First-principles data

| formula | space group | case | theory | magnetization M [μB per atom] |
|---|---|---|---|---|
| MoNaF6(001) | Fm-3m | thickness t = 4.2 Å | PBEsol | 0.12 |